We ran transition-state theory on optB88-vdW//r2SCAN+rVV10 on (2,4-dimethylpentadienyl)(ethylcyclopentadienyl)ruthenium adsorbed on a full inhibitor layer of bis(dimethylamino)dimethylsilane (bound by SiMe2(NMe2)2 + H* → SiC4H12N* + C2H7N; 2.1 per nm²), less one molecule per cell, on amorphous SiO2 with 4.1 OH per nm² (1.45 nm² cell, gas at 10 Pa) (remark: not checked against measurements; one patch of a glass that a learned potential made; the reference layer relaxed to a lower form; the slab has a lower form; with estimated vibrations) and found that its common logarithm of the fraction of sites occupied by the intact molecule at equilibrium at 250 °C, disregarding reactions is -4.4.
We ran r2SCAN on interstitial O2 in amorphous Ga-Zn-O (Ga:Zn = 2:1) (at a site beside a void where it rests at charge 0 as a triplet O2 molecule, with O bonded to Zn at 2.34 Å, Zn at 2.48 Å, and O bonded to Zn at 2.37 Å, Fermi level at the conduction band minimum, against O2 gas) (remark: a learned potential made the glass; not checked against measurements, and a related check on crystals missed; without dispersion; one site in one model; includes a lasting rearrangement of the glass) and found that its formation energy in charge state 0 is 0.53 eV, its formation energy in charge state -1 is -0.65 eV and its formation energy in charge state -2 is -1.18 eV.